First-principles data

Crystal  Case  Method  Remark  Result
oxygen-vacancy–nitrogen complex near the interface of an amorphous HfO$_2$ film on amorphous In$_3$GaZn$_2$O$_8$  within non-crystalline In$_3$GaZn$_2$O$_8$, 0.5 Å from interface no. 1  TASK  one site in one model; shallow levels aren't counted; the passivant doesn't stay bonded at the defect; the defect moves or rebonds away from this site; includes a wider rearrangement of the stack; a more oxidized form may be more stable  thermodynamically stable charge state with E$_F$ at the valence band maximum of amorphous In$_3$GaZn$_2$O$_8$ 5 e
carbon substituting for oxygen together with added hydrogen near the amorphous Al$_2$O$_3$/amorphous In$_3$GaZn$_2$O$_8$ interface  within non-crystalline Al$_2$O$_3$, 0.3 Å from interface no. 1  hybrid DFT (HSE06)  one site in one model; shallow levels aren't counted; the passivant doesn't stay bonded at the defect; includes a wider rearrangement of the stack  thermodynamically stable charge state with E$_F$ at the valence band maximum of amorphous In$_3$GaZn$_2$O$_8$ 7 e; charge state of lowest formation energy at the conduction band minimum of amorphous In$_3$GaZn$_2$O$_8$ 5 e